Simulation summary

Crystal, Case, Functional, Remark, Spin density integrated over the atom's Voronoi cell [electrons]
silicon, "divacancy, charge +1, spin 1/2, about C2h symmetry, nucleus: Si with 4 Si at 2.35 to 2.37 Å, 5.91 Å from the atom with the most spin, mean of 4 alike", r²SCAN on HSE06 geometries, the ground state is unsure; not the lowest state that a search found, 0.010